SrCa3Al16O28 (space group #3) by r2SCAN → modulus of elasticity in shear 50 GPa, Young's modulus (Y) 131 GPa
LaRh3SiB (space group #187) by LDA → modulus of elasticity in shear 95 GPa, Young's modulus (Y) 248 GPa
Hf4Pd5Sn4 (space group P-43m) by r2SCAN → modulus of elasticity in shear 48 GPa, Young's modulus (Y) 128 GPa
SrPb2Ge2O7 (space group #167) by r2SCAN → modulus of elasticity in shear 26 GPa, Young's modulus (Y) 65 GPa
Mn2PtO6 (space group Pnnm) by r2SCAN+U → modulus of elasticity in shear 108 GPa, Young's modulus (Y) 280 GPa
CuGaTeSe (space group #25) by r2SCAN → modulus of elasticity in shear 29 GPa, Young's modulus (Y) 75 GPa
FePd3 (space group R-3m) by r2SCAN → modulus of elasticity in shear 61 GPa, Young's modulus (Y) 164 GPa
ScHfPt2SnBi (space group #115) by r2SCAN → modulus of elasticity in shear 58 GPa, Young's modulus (Y) 151 GPa